DFT results

At the DD-PBE0 on HSE06 geometries level, Co on Zr's site in monoclinic ZrO2 [P21/c] (charge 0, spin 5/2, about C1 symmetry, nucleus: O with 3 Zr at 2.13 to 2.30 Å and 1 Co at 2.15 Å, 2.15 Å from the atom with the most spin) shows an isotropic ¹⁷O HFCC of -8.37 MHz, an axial component of the ¹⁷O hyperfine tensor, (A∥ − A_iso)/2 of -2.48 MHz, a ¹⁷O quadrupole coupling constant of -1.51 MHz and a site spin magnetisation (Voronoi-cell integration) of 0.078 electrons.
According to r2SCAN on HSE06 geometries, cobalt replacing titanium in rutile titanium dioxide [P42/mnm] (charge +1, spin 1, about C1 symmetry, nucleus: O with 1 Co at 1.81 Å and 2 Ti at 2.21 to 2.23 Å, with the most spin, mean of 2 alike) (remark: this charge is never the stable one; in a test radical the isotropic part was over 25% off the all-electron value) has an isotropic ¹⁷O HFCC of -37.7 MHz and an axial component of the ¹⁷O hyperfine tensor, (A∥ − A_iso)/2 of -45.8 MHz.
According to PBEsol on HSE06 geometries, a pair made of tin replacing silicon and tin replacing silicon in alpha-quartz silica [P3221] (charge -1, spin 1/2, about C1 symmetry, nucleus: O with 1 Si at 1.59 Å and 1 Sn at 1.95 Å, 3.57 Å from the atom with the most spin) (remark: a lower, rearranged state exists) has an isotropic ¹⁷O HFCC of -86.2 MHz, an axial component of the ¹⁷O hyperfine tensor, (A∥ − A_iso)/2 of -6.34 MHz, a ¹⁷O quadrupole coupling constant of -5.09 MHz and a site spin magnetisation (Voronoi-cell integration) of 0.061 electrons.
According to DFT-HSE06, Zn on Al's site next to Zn on Al's site in alpha-Al2O3 [R-3c] (charge +1, spin 3/2, about C1 symmetry, nucleus: O with 3 Al at 1.89 to 1.96 Å and 1 Zn at 2.14 Å, 2.48 Å from the atom with the most spin) (remark: the ground state is unsure) has an isotropic ¹⁷O HFCC of -11.9 MHz, an axial component of the ¹⁷O hyperfine tensor, (A∥ − A_iso)/2 of -23.0 MHz, a ¹⁷O quadrupole coupling constant of -7.35 MHz, an EFG asymmetry parameter η of 0.41, a site spin magnetisation (Voronoi-cell integration) of 0.419 electrons and a PAW-sphere s spin population of the atom of 0.008 electrons.
According to PBEsol on HSE06 geometries, F on O's site next to Ti on Hf's site in HfZrO4 [Pc] (polar orthorhombic phase, Hf and Zr in alternate (001) planes, charge 0, spin 1/2, on the O site with 2 Hf and 1 Zr at a mean 2.11 Å, about C1 symmetry, nucleus: O with 1 Ti at 2.10 Å, 1 Hf at 2.11 Å and 2 Zr at 2.14 to 2.24 Å, 2.1 Å from the atom with the most spin) has an isotropic ¹⁷O HFCC of 2.65 MHz, an axial component of the ¹⁷O hyperfine tensor, (A∥ − A_iso)/2 of -3.50 MHz, a ¹⁷O quadrupole coupling constant of -0.55 MHz and a site spin magnetisation (Voronoi-cell integration) of 0.028 electrons.
According to DD-PBE0 on HSE06 geometries, C on O's site next to S on O's site in monoclinic HfO2 [P21/c] (charge +1, spin 1/2, on the O site with 3 Hf at a mean 2.08 Å and the O site with 3 Hf at a mean 2.08 Å, about C1 symmetry, nucleus: O with 3 Hf at 2.04 to 2.14 Å, 2.77 Å from the atom with the most spin) has an isotropic ¹⁷O HFCC of -9.06 MHz, an axial component of the ¹⁷O hyperfine tensor, (A∥ − A_iso)/2 of -3.26 MHz, a ¹⁷O quadrupole coupling constant of 0.79 MHz and a site spin magnetisation (Voronoi-cell integration) of 0.022 electrons.
According to PBEsol on HSE06 geometries, magnesium replacing germanium in α-quartz germanium dioxide (charge +2, spin 2, about C1 symmetry, nucleus: O with 1 Ge at 1.80 Å, with the most spin) (remark: a lower, rearranged state exists; the ground state is unsure; another electronic state than HSE06's) has an isotropic ¹⁷O HFCC of -9.05 MHz, an axial component of the ¹⁷O hyperfine tensor, (A∥ − A_iso)/2 of -20.6 MHz, a ¹⁷O quadrupole coupling constant of -7.50 MHz and a site spin magnetisation (Voronoi-cell integration) of 1.079 electrons.
According to DD-PBE0 on HSE06 geometries, a pair made of sodium replacing magnesium and titanium replacing magnesium in periclase (magnesium oxide) (charge 0, spin 1/2, about Cs symmetry, nucleus: O with 1 Ti at 1.98 Å, 4 Mg at 2.04 to 2.22 Å and 1 Na at 2.24 Å, 1.98 Å from the atom with the most spin) has an isotropic ¹⁷O HFCC of 2.97 MHz, an axial component of the ¹⁷O hyperfine tensor, (A∥ − A_iso)/2 of 0.48 MHz, a ¹⁷O quadrupole coupling constant of 1.21 MHz and a site spin magnetisation (Voronoi-cell integration) of -0.005 electrons.
According to DFT-HSE06, a pair made of tantalum replacing tin and zinc replacing tin in rutile tin dioxide (charge 0, spin 1/2, about Cs symmetry, nucleus: O with 2 Sn at 2.14 to 2.17 Å and 1 Zn at 2.27 Å, with the most spin) has an isotropic ¹⁷O HFCC of -51.2 MHz, an axial component of the ¹⁷O hyperfine tensor, (A∥ − A_iso)/2 of -133 MHz, a ¹⁷O quadrupole coupling constant of -14.0 MHz, an EFG asymmetry parameter η of 0.37, a site spin magnetisation (Voronoi-cell integration) of 0.921 electrons and a PAW-sphere s spin population of the atom of 0.013 electrons.
According to r2SCAN on HSE06 geometries, B on Si's site next to Ti on Hf's site in HfSiO4 [I41/amd] (charge 0, spin 1/2, about Cs symmetry, nucleus: O with 1 Ti at 2.03 Å, 1 B at 2.27 Å and 1 Hf at 2.31 Å, with the most spin) (remark: a lower, rearranged state exists; in a test radical the isotropic part was over 25% off the all-electron value) has an isotropic ¹⁷O HFCC of -96.5 MHz and an axial component of the ¹⁷O hyperfine tensor, (A∥ − A_iso)/2 of -129 MHz.
According to r2SCAN on HSE06 geometries, a pair made of germanium replacing yttrium and hydrogen at an interstitial site in C-type yttrium oxide (charge -1, spin 1/2, on the Y site with 6 O at a mean 2.28 Å, about C1 symmetry, nucleus: O with 1 H at 0.99 Å and 3 Y at 2.28 to 2.38 Å, 3.23 Å from the atom with the most spin) (remark: this charge is never the stable one; in a test radical the isotropic part was over 25% off the all-electron value) has an isotropic ¹⁷O HFCC of -40.0 MHz and an axial component of the ¹⁷O hyperfine tensor, (A∥ − A_iso)/2 of -6.76 MHz.
According to PBEsol on HSE06 geometries, iridium replacing zinc in wurtzite zinc oxide (charge 0, spin 3/2, about C3v symmetry, nucleus: O with 4 Zn at 1.96 to 1.98 Å, 4.94 Å from the atom with the most spin, mean of 3 alike) has an isotropic ¹⁷O HFCC of -2.00 MHz, an axial component of the ¹⁷O hyperfine tensor, (A∥ − A_iso)/2 of -0.20 MHz, a ¹⁷O quadrupole coupling constant of 0.28 MHz and a site spin magnetisation (Voronoi-cell integration) of 0.004 electrons.